First-principles data

Q: What does HSE06 (partly with r2SCAN force constants) + T-matrix and Boltzmann transport give for the Ga vacancy in GaInZnO4 [R3m] (ordered host, 1×10²⁰ defects per cm³ in charge state -3, excluding free-carrier scattering) (remark: the same calculation in r2SCAN missed its lab check on dopants that give free carriers; the defect's scattering is probably a little low; the real, disordered material conducts heat much less well; a lower structure may have been missed; this charge state may not be the stable one)?
A: The κ_ph(300 K) along c is 13.2 W/m-K.